Computed values

With r2SCAN+rVV10, we obtain for NaGeAsSe3 in P21/m a hole effective mass along [010] of 0.36 m_0, a mh at 6° to the (001) plane normal of 0.45 m_0 and a hole effective mass mh* at 6° from [100] of 4.6 m_0.
With r2SCAN+rVV10, we obtain for NaLiIn2Te4 in I-4 a hole effective mass in the ab plane of 0.96 m_0 and a c-axis hole effective mass of 0.67 m_0.
Calculations on Ra2CmO4 in Pbam with r²SCAN yield a c-axis hole effective mass of 1.8 m_0 and an effective mass of holes in the a direction of 8.2 m_0.
With r2SCAN+U+rVV10, we obtain for ZnMnBr4 in R-3m a hole effective mass in the ab plane of 1.6 m_0 and a c-axis hole effective mass of 25 m_0.
With r²SCAN, we obtain for BeLiBO3 in P-1 a hole mass mh at 40° off the b-axis of 2.7 m_0, a hole eff. mass (26° from bc-plane normal) of 7.8 m_0 and an effective mass of holes at 9° to the c-axis of 17 m_0.
With r2SCAN+U, we obtain for Mg2WMoO6 in P21/c a hole effective mass along [010] of 3.3 m_0, a hole effective mass mh* at 11° from [100] of 4.1 m_0 and a mh at 11° to the (001) plane normal of 14 m_0.
With r²SCAN, we obtain for ZnCuSrF6 in C2 an effective mass of holes at 2° to the c-axis of 48 m_0.
With r²SCAN, we obtain for Ag2Cr3TaS8 in P2/m a hole eff. mass (17° from bc-plane normal) of 0.34 m_0, an effective mass of holes at 17° to the c-axis of 1.1 m_0 and a hole effective mass along [010] of 2.9 m_0.
With r2SCAN+rVV10, we obtain for C16H8Cl2N2O2S2 in P-1 a hole effective mass mh* at 16° from [100] of 1.1 m_0, a hole effective mass at 8° from [1−11] of 5.1 m_0 and a hole effective mass at 25° from [111] of 32 m_0.
With r²SCAN, we obtain for RuRbTeO6 in P312 a hole effective mass in the ab plane of 8.3 m_0.
With r2SCAN+rVV10, we obtain for CsOH·3H2O in P21/c a hole eff. mass (7° from bc-plane normal) of 5.5 m_0 and a hole effective mass along [010] of 7.5 m_0.
With r2SCAN+rVV10, we obtain for InTmPbBr6 in P-31c a hole effective mass in the ab plane of 1.2 m_0 and a c-axis hole effective mass of 24 m_0.